First-principles data

bare amorphous HfO2, etch step CF3I(g) → CF3 (on 1 Hf and 1 O) + I (on 1 Hf) (CF3I breaking its C-I bond), 1.19 nm² cell by r²SCAN+rVV10 (remark: one patch of a glass that a learned potential made) → zero-point correction to the activation barrier (from the adsorbed state) -0.01 eV, zero-point correction to the transition-state energy (relative to the separated reactants) 0.00 eV, zero-point correction to the adsorption energy before reaction 0.01 eV, zero-point correction to the reaction energy (from the separated reactants to the product) 0.07 eV
α-cristobalite SiO₂(101) surface with 4.9 single silanols/nm², etch step (*O)3Si(NH2) + HCl(g) → (*O)2SiCl(NH2) + *OH (HCl breaking the Si-O back bond), simulation box with 1.63 nm² in-plane area by r²SCAN+rVV10 → zero-point correction to the activation barrier (from the adsorbed state) 0.09 eV, zero-point correction to the transition-state energy (relative to the separated reactants) 0.14 eV, zero-point correction to the adsorption energy before reaction 0.05 eV, zero-point correction to the reaction energy (from the separated reactants to the product) 0.15 eV
Si0.5Ge0.5(100)-(2×1), with one H on each dimer atom, etch step H2O2(g) → H2O (near the surface, with no covalent bond to it) + O (on its neighbour Ge and the site's own Si), with the surface's Ge-Si parted (the first reaction of H2O2 near the Si-Ge dimer bond of (*Ge)2(*GeH)SiH), at a site where one Si atom starts bonded to H at 1.49, Ge at 2.38, Ge at 2.39, Ge at 2.44 Å, 1.22 nm² cell by r²SCAN+rVV10 (remark: one random arrangement of the alloy) → zero-point correction to the activation barrier (from the adsorbed state) -0.05 eV, zero-point correction to the transition-state energy (relative to the separated reactants) -0.02 eV, zero-point correction to the adsorption energy before reaction 0.03 eV, zero-point correction to the reaction energy (from the separated reactants to the product) 0.03 eV
2×1-reconstructed Si(001), otherwise Cl-terminated, reaction GeH3C4H9(g) → GeH2C4H9* + H* (dissociative adsorption) at the two atoms of one dimer (bare Si and bare Si), slab model with a 2.36 nm² lateral cell by r²SCAN+rVV10 → zero-point correction to the activation barrier (from the adsorbed state) -0.05 eV, zero-point correction to the transition-state energy (relative to the separated reactants) -0.02 eV, zero-point correction to the adsorption energy before reaction 0.03 eV, zero-point correction to the reaction energy (from the separated reactants to the product) 0.04 eV
β-Si₃N₄(0001) surface with 6.0 NH₂/nm² and 6.0 NH/nm², reaction N-H* + SiCl4 → N-SiCl3* + HCl (first ligand exchange), slab model with a 1.50 nm² lateral cell by r²SCAN+rVV10 → zero-point correction to the activation barrier (from the adsorbed state) -0.02 eV, zero-point correction to the transition-state energy (relative to the separated reactants) 0.03 eV, zero-point correction to the adsorption energy before reaction 0.05 eV, zero-point correction to the reaction energy (from the separated reactants to the separated products) -0.13 eV
otherwise clean Si(001)-2×1, with one Sn atom just under the site, reaction H* + H* → H2(g) (recombinative desorption) at neighbouring atoms of two dimers in one row (Si-H and Si-H), 2.36 nm² cell by r²SCAN+rVV10 → zero-point correction to the activation barrier -0.10 eV, zero-point correction to the reaction energy (to the separated products) -0.16 eV
otherwise clean (10-10) surface of GaN subjected to +3.0% strain in the surface plane, reaction NH3(g) + CH3* → NH2* + CH4(g) (exchange with a surface group; the molecule's H atom bonds to the surface group's C atom, and the rest of the molecule stays on the surface) at a surface Ga atom, neighbouring N atom carrying H, lateral cell area 1.40 nm² by r²SCAN+rVV10 → zero-point correction to the activation barrier (from the adsorbed state) -0.16 eV, zero-point correction to the transition-state energy (relative to the separated reactants) -0.03 eV, zero-point correction to the adsorption energy before reaction 0.13 eV, zero-point correction to the reaction energy (from the separated reactants to the separated products) 0.00 eV
otherwise uncovered germanium (001) surface with 2×1 periodicity, reaction SiH2Cl* → SiH2* + Cl* (decomposition of an adsorbed fragment; the group's Cl moves to a surface Ge atom that is three or more bonds from its site, and its Si atom bonds to a surface Ge atom that is two bonds from its site) at the two atoms of one dimer (Ge-SiH2Cl and Ge-Cl), slab model with a 2.56 nm² lateral cell by r²SCAN+rVV10 (remark: other bonds change too) → zero-point correction to the activation barrier -0.03 eV
LaF₃(0001) facet, ligand transfer F* + AlCl(CH3)2 → CH3* + AlFCl(CH3), which hands CH3 to a top La atom (originally bonded to 9 F), periodic surface cell, 1.33 nm² in area by r²SCAN+rVV10 → zero-point correction to the activation barrier (from the adsorbed state) -0.03 eV, zero-point correction to the transition-state energy (relative to the separated reactants) 0.02 eV, zero-point correction to the adsorption energy before reaction 0.06 eV, zero-point correction to the reaction energy (from the separated reactants to the separated products) -0.02 eV
vicinal 4H-SiC(0001) surface with bilayer steps and H termination, reaction H* + H* → H2(g) (recombinative desorption) at an atom of a step's edge and a top atom bonded to it (C-H and Si-H), slab model with a 2.62 nm² lateral cell by r²SCAN+rVV10 → zero-point correction to the activation barrier -0.15 eV, zero-point correction to the reaction energy (to the separated products) -0.26 eV